First-principles data

crystal & symmetry & theory & calculated smallest valence-to-conduction band separation at the same k-point [eV] & bandgap calculated with spin–orbit coupling (SOC) [eV] \\
\hline
monoclinic lead fluosilicate (PbSiF$_6$) & C2/c & HSE06 & 7.54 & 6.78 \\